First-principles data

rVV10 gives TaMnCu$_{6}$ (#123) a calculated band gap of 0.00 eV.
DFT-HSE06 gives La$_{2}$NiAlO$_{6}$ (#148) (AFM stacking of FM (0001) layers) a calculated band gap of 0.00 eV.
DFT (LDA) predicts that Br$_{3}$F (#36) has a calculated band gap of 1.56 eV.
WC predicts that Ti2BiSb3 (Fmm2) has a calculated band gap of 0.00 eV.